| Crystal | Space group | System | Theory | Remark | Initial-state Ga 2p binding-energy shift from the perfect crystal (one atom 2.6 Å from the defect's centre) [eV] | Initial-state Ga 2p binding-energy shift from the perfect crystal (one atom 2.7 Å from the defect's centre) [eV] | Initial-state Ga 2p binding-energy shift from the perfect crystal (one atom 3.7 Å from the defect's centre) [eV] | Initial-state Ga 2p binding-energy shift from the perfect crystal (one atom 3.8 Å from the defect's centre) [eV] |
|---|---|---|---|---|---|---|---|---|
| β-Ga2O3 | C2/m | Al on Ga's site next to F on O's site, charge +1, on the Ga site with 6 O at 1.94 to 2.07 Å and the O site with 3 Ga at 1.84 to 1.94 Å | r2SCAN | such values missed their lab check, which had only other elements | 0.80 | 0.96 | 0.32 | 0.35 |